Computed values

r2SCAN predicts that Tc replacing Cd in zincblende cadmium(II) telluride (space group No. 216) (overall spin moment 4 μB when the defect charge is +1, 5 μB when it is 0) (remark: the spin is unsure; this method missed its lab check) has a (+1/0) charge transition level above the VBM of 0.18 eV and a (+1/0) charge transition level below the CBM of 0.99 eV. r²SCAN + transition-state theory with a kT/h prefactor predicts that an undercoordinated In with one dangling bond, two bonds to As and one to O near the interface of HfO2-capped, In-terminated InAs(001) (0.3 Å into the InAs from interface 1, the upper cation-terminated (001) face of InAs against HfO2, total charge 0, reaction: among the atoms of In• + HF, a step that breaks As-In and F-H and forms As-H) (remark: one path at one site in one model; a more direct path may be much lower; not checked against measurements) has a log10 of the ZPE-corrected forward rate constant in s⁻¹ at 125 °C of 9.7, a log10 of the ZPE-corrected forward rate constant in s⁻¹ at 400 °C of 11.2, a common logarithm of the zero-point-corrected back-reaction rate in s⁻¹ at 125 °C of 3.9 and a common logarithm of the zero-point-corrected back-reaction rate in s⁻¹ at 400 °C of 7.8.